PBEsol gives ZrSn3C4 (P-43m, No. 215) an ε(0) of 16.2. PBE predicts that Mg2ZnO3 (C2/m, No. 12) has a mean atomic volume of 9.8 Å³/atom.